Computed values

Within HSE06, the W interstitial in alpha-Al2O3 (space group R-3c) (overall spin moment 1 μB when the defect charge is +1, 0 μB when it is 0) is found to have a mass-weighted displacement ΔQ between the charge states (+1/0) of 1.00 amu^½ Å and a largest displacement of an atom between the charge states (+1/0) of 0.07 Å.

Within HISS, a C vacancy adjacent to P on the C site in 4H-SiC (both defects at cubic (k) sites of the C sublattice, net magnetic moment 0 μB when the charge is +3 and 1 μB when it is +2) (remark: the pair isn't bound at some charges) is found to have a mass-weighted displacement ΔQ between the charge states (+3/+2) of 1.75 amu^½ Å and a largest displacement of an atom between the charge states (+3/+2) of 0.22 Å.

The H interstitial adjacent to an O vacancy in monoclinic HfO2 (space group P2_1/c) (3-fold Hf-coordinated O site, mean distance 2.08 Å, total magnetic moment 1 μB for q = 0 and 0 μB for q = -1, metastable configuration for q = -1) was studied in DD-r2SCAN (remark: one charge is never the lowest (negative U)), where its mass-weighted displacement ΔQ between the charge states (0/-1) equals 4.91 amu^½ Å and its largest displacement of an atom between the charge states (0/-1) equals 1.56 Å.

Within DD-r2SCAN, Ir on the Ga site in ZB GaAs (overall spin moment 0 μB when the defect charge is +2, 1 μB when it is +1) is found to have a mass-weighted displacement ΔQ between the charge states (+2/+1) of 2.37 amu^½ Å and a largest displacement of an atom between the charge states (+2/+1) of 0.10 Å.